[DFT-LDA] Sc2Co9Ga (space group P4/mmm) (remark: doubtful): cell volume per atom = 11.2 Å³ per atom
[r²SCAN+D3(BJ)] Bi3SbSeTe5 (space group R3m), biaxially strained by +2% in the (0001) plane: cell volume per atom = 33.8 Å³ per atom
[r²SCAN+D3(BJ)] ZrTe2 (space group P63mc): single-crystal elastic constant C33 = 33.82 GPa, single-crystal elastic constant C44 = 8.29 GPa, Poisson's ratio (Voigt–Reuss–Hill average) = 0.241
[r²SCAN] Rb2K2CdBi2 (space group R-3m), +2% biaxial strain in the (10-10) plane, other dimensions held: theoretical minimum direct band gap = 0.691 eV
[r²SCAN] Zr3Ni4 (space group I4/mmm): DOS within ~0.2 eV of E_F = 0.841 states/eV per atom
[HSE] CdBAsO5 (space group P3121): theoretical density = 5.127 g/cm^3, mean distance to the closest neighbouring atom = 1.638 Å, lattice constant a = 6.696 Å, lattice constant c = 6.959 Å, mean distance between the cadmium site and the 10 closest atoms = 2.613 Å
[HSE] CuNi2IO6 (space group R3) (remark: doubtful: it includes the strain energy of another functional's geometry): E_f = -0.70 eV/atom
[HSE] Cs2CuMnI5Cl (space group Fmm2), spins 120° spiral: theoretical band-gap energy = 1.02 eV
[r²SCAN] D023 MnPd3 (space group I4/mmm), biaxially strained by -1.5% in the (001) plane: DOS within ~0.2 eV of E_F = 0.704 states/eV per atom, degree of spin polarisation around E_F = -25.52 %, largest single-site spin moment (m_max) = 4.178 μ_B, E_strained − E_unstrained = 3.109 meV/atom, mean in-plane normal stress in the tension-positive convention = -2.234 GPa [experiment: unstrained MnPd3 (tetragonal, I4/mmm): ordered moment 4.1 μB (for Mn, 77 K)]
[vdW-DF-C09] ordered Sn0.5Ge0.5S0.5Te0.5 (space group Pm) (remark: doubtful: it includes the strain energy of another functional's geometry): E_f = -0.34 eV/atom
[HSE] Ga7P5Sb2 (space group R3m): theoretical band-gap energy = 0.46 eV
[PET-OMat-S (machine-learned potential)] LuCoF5 (space group C2/c): cell volume per atom = 14.4 Å³ per atom
[HSE03] Lu2TaNbO8 (space group P2): photon energy at which the absorption coefficient reaches 10 μm⁻¹ = 5.426 eV, optical reflectivity at a wavelength of 589 nm = 14.62 %, n at 589 nm = 2.238, imaginary part of the refractive index at 589 nm = 0.000, n at 193 nm = 2.818, imaginary part of the refractive index at 193 nm = 1.014
[DFT-LDA] CoRhNi4Al8 (space group P2/m): DOS within ~0.4 eV of E_F = 0.264 states/eV per atom
[HSE06+D3(BJ)] C14H16N2Te6 (space group P-1), external pressure of 4 GPa: theoretical minimum direct band gap = 1.099 eV, orientationally averaged effective hole mass (harmonic average) = 1.225 mₑ
[rVV10] AmNTe (space group P4/nmm): theoretical density = 10.13 g/cm^3, mean distance to the closest neighbouring atom = 2.641 Å, lattice constant a = 3.995 Å, mean distance between the americium site and the 4 closest atoms = 2.284 Å